According to DFT-r2SCAN, Gd3ScO6 (space group R-3) has a magnetic moment per atom of 0.00 μB per atom.
At the r2SCAN+rVV10 level, AgNb2F12 (space group P-1) shows a magnetic moment per atom of 0.07 μB per atom.
According to DFT-r2SCAN, Yb2O2(CN2) (space group P-3m1) has a magnetic moment per atom of 0.29 μB per atom.
According to r2SCAN+U, Zn2Mn3O8 (space group C2/m) has a magnetic moment per atom of 0.69 μB per atom.